Simulation summary

- Li5Pd4Pt [P-6m2], spin-orbit: if heavy: the bands' velocities (r2SCAN, with PBEsol's spin-orbit correction) plasma energy in r2SCAN, with any correction for spin-orbit coupling 6.20 eV
- AlTiSbO6 [P42nm], temperature: 300: r2SCAN meta-GGA lattice thermal conductivity in its best direction at 300 K by the Boltzmann equation in r2SCAN 16.39 W/(m K), mean lattice thermal conductivity with one isotope of each element at 300 K by the Boltzmann equation in r2SCAN 15.68 W/(m K), share of the heat-carrying phonons' scattering that is by four-phonon collisions at 300 K by the Boltzmann equation in r2SCAN 3.1 %, free path beyond which half of the heat is carried at 300 K by the Boltzmann equation in r2SCAN 65.4 nm, lattice thermal conductivity along a at 300 K by the Boltzmann equation in r2SCAN 15.15 W/(m K), lattice thermal conductivity along b at 300 K by the Boltzmann equation in r2SCAN 15.15 W/(m K)